1. Mn3CuAs2 [P4mm], +3.6% uniaxial strain along [110]: GGA-PBEsol volume 13.5 Å³/atom
2. AlB7As8 [P-6m2]: GFN1-xTB (tight binding) volume 17.3 Å³/atom